Simulation summary

tetragonal Pd2InO4 in I4_1/a, No. 88
functional: r2SCAN
Pd–O nearest-neighbor distance: 1.99 Å
In–O nearest-neighbor distance: 2.19 Å

Na3Sc3ZrS8 in R-3m
functional: r2SCAN
Zr–S nearest-neighbor distance: 2.58 Å
Sc–S nearest-neighbor distance: 2.59 Å
Na–S nearest-neighbor distance: 2.87 Å